With PET-OMat-S+D3(BJ) (machine-learned potential), we obtain for Li3SbSe2S2 (Fmm2, No. 42) an aggregate shear-wave velocity V_S of 1.999 km/s and a Debye temperature from elastic constants of 236.5 K.
Calculations on chalcopyrite GaAgS2 (+1.5% uniaxial strain along [001]) with PET-MAD-S 1.6 (machine-learned potential) yield a lowest zone-centre optic mode frequency (negative when imaginary) of 40.18 cm^-1.
With r2SCAN+D3(BJ)-ATM, we obtain for SnMg4SiO8 (I-4, No. 82) (remark: doubtful) a hole effective mass (harmonic mean over directions) of 3.533 m0.
Calculations on AlW2ZrC2 (P6_3/mmc, No. 194) (on the lattice of ZrTa2AlC2) with DFT-PBEsol yield a theoretical energy band gap of 0.00 eV.
With vdW-DF3-opt2, we obtain for SiBiSe3 (P-31m, No. 162) a theoretical energy band gap of 0.83 eV.
With DD-r2SCANH, we obtain for In2MgGeN4 (I-4, No. 82) (on the lattice of MgGa2GeN4) a theoretical energy band gap of 3.24 eV.
With rev-vdW-DF2, we obtain for PtPdLa2 (Amm2, No. 38) (remark: doubtful: it includes the strain energy of another functional's geometry) an E_f of -0.98 eV/atom.
Calculations on ZnSiO3 (R-3c, No. 167) with MACE-MPA-0 (machine-learned potential) (remark: without LO-TO splitting) yield a maximum zone-center phonon frequency (no LO-TO splitting) of 989 cm^-1.
With rVV10, we obtain for PtVS3Te (P3m1, No. 156) (remark: without LO-TO splitting) a maximum zone-center phonon frequency (no LO-TO splitting) of 321 cm^-1.
Calculations on CaB2S4 (Cccm, No. 66) with r2SCAN+D3(BJ)-ATM (remark: doubtful) yield a hole effective mass (harmonic mean over directions) of 0.630 m0.
Calculations on trigonal BaSi2 with DFT (LDA) yield a near-Fermi-level density of states (DOS, window half-width ≈ 0.2 eV) of 0.372 states/eV per atom and a Fermi-surface average of v_F of 5.796 10⁵ m/s.
Calculations on NbSi2C3 (I-4m2, No. 119) with DFT-r2SCAN yield an E_f of 0.00 eV/atom.
With r2SCAN+rVV10, we obtain for Ti3ZrTe8 (R-3m, No. 166) (-1.5% uniaxial strain along [1-100]) a near-Fermi-level density of states (DOS, window half-width ≈ 0.4 eV) of 0.389 states/eV per atom.
With DFT-PBEsol, we obtain for Ga2Pt2Rh (P-3m1, No. 164) an E_f of -0.54 eV/atom.
Calculations on tI16-B2CO (at 2.5 GPa) with DFT-PBEsol yield a lowest zone-centre optic mode frequency (negative when imaginary) of 409.0 cm^-1, a one-third of the trace of the high-frequency dielectric tensor of 5.132, a zero-frequency electronic refractive index (directional average) of 2.265 and a birefringence n_∥ − n_⊥ relative to the optic axis of 0.016.
Calculations on Cd2ZnO3 (Cc, No. 9) with SCAN+rVV10 (remark: doubtful: it includes the strain energy of another functional's geometry) yield an E_f of -1.34 eV/atom.
Calculations on Co6VMnSi4 (C2/m, No. 12) with SevenNet-0 (machine-learned potential) (remark: doubtful: it relaxed to a cell whose proportions differ from the given one's by over 8%) yield an E_f of -0.46 eV/atom.
With MACE-MPA-0 (machine-learned potential), we obtain for Sn3In5Ni4 (P-43m, No. 215) a Hill shear modulus of 37.37 GPa, an E_VRH of 95.70 GPa, a maximum zone-centre phonon frequency ω_max of the modelled cell of 184.5 cm^-1, a mixing enthalpy with respect to Fm-3m NiSn2 and Fm-3m NiIn2 of -32.18 meV atom⁻¹, a Poisson's ratio (Voigt–Reuss–Hill average) of 0.280 and a longitudinal acoustic velocity (polycrystalline average) of 3.917 km/s.
With PET-OMAD-S (machine-learned potential), we obtain for InB3N4 (P-43m, No. 215) a hardness (Vickers, empirical estimate) of 23.64 GPa, a longitudinal acoustic velocity (polycrystalline average) of 9.521 km/s, an aggregate shear-wave velocity V_S of 5.446 km/s and a Debye temperature from elastic constants of 901.0 K.
Calculations on Ta2Si (P-3m1, No. 164) (-1% biaxial strain in the (10-10) plane) with DFT-r2SCAN yield a near-Fermi-level density of states (DOS, window half-width ≈ 0.2 eV) of 0.361 states/eV per atom, a Fermi-surface average of v_F of 5.210 10⁵ m/s, an E(ε) − E(0) of 1.506 meV atom⁻¹ and an average in-plane normal stress (+ tensile, − compressive) of -1.482 GPa.
With WC, we obtain for Cd3MgS3Se (P3m1, No. 156) (+1.2% biaxial strain in the (0001) plane) an E(ε) − E(0) of 2.031 meV atom⁻¹ and an average in-plane normal stress (+ tensile, − compressive) of 1.022 GPa.
Calculations on CdPb4S5 (I4/m, No. 87) with DFT-PBEsol yield a m_e* of 0.20 m0.
With DFT-PBEsol, we obtain for SnIn2I4 (C2/m, No. 12) (at 0.5 GPa) (remark: doubtful) a one-third of the trace of the high-frequency dielectric tensor of 10.22 and a zero-frequency electronic refractive index (directional average) of 3.196.
Calculations on NbLuMg2O6 (R3, No. 146) with WC (remark: doubtful) yield a m_e* of 2.10 m0.
With DFT-r2SCAN, we obtain for ScZnAsO (R-3m) an E_f of -1.84 eV/atom.
With DFT-r2SCAN, we obtain for CsAgMgTe2 (I-4m2) a theoretical energy band gap of 2.21 eV.
With PET-MAD-S 1.6 (machine-learned potential), we obtain for WCd3N4 (I-42m, No. 121) (remark: without LO-TO splitting) a maximum zone-center phonon frequency (no LO-TO splitting) of 864 cm^-1.
Calculations on YZnSbS (R-3m) with HSE06+D3(BJ) yield a theoretical energy band gap of 0.86 eV.
Calculations on GaHf2C (P6_3/mmc, No. 194) with DFT-PBEsol yield a lowest zone-centre optic mode frequency (negative when imaginary) of 52.69 cm^-1, a 300 K lattice-scattering resistivity in the basal plane of 12.56 uOhm cm, a ρ_c (phonon-limited, 300 K) of 67.38 uOhm cm, a λ_ep of 0.250 and a mean free path l_e of conduction electrons at room temperature of 10.74 nm.
With DFT-r2SCAN, we obtain for Ni4ZrMg (F-43m, No. 216) a ρ of 7.391 g/cm3, an average nearest-neighbor distance of 2.533 Å, a length of lattice vector a of 6.803 Å and an avg. NN distance at the Ni site (6 neighbors) of 2.405 Å.
With TPSS, we obtain for HgMg3S4 (Cmmm, No. 65) a theoretical energy band gap of 0.46 eV.
Calculations on GeSi5 (Imm2, No. 44) (at 6 GPa) with DFT-r2SCAN yield a length of lattice vector a of 3.800 Å, a unit-cell edge length b of 11.39 Å, a lattice constant c of 5.369 Å, a ρ of 3.045 g/cm3, an average nearest-neighbor distance of 2.316 Å and a shortest Ge–neighbor distance in the first coordination shell of 2.346 Å.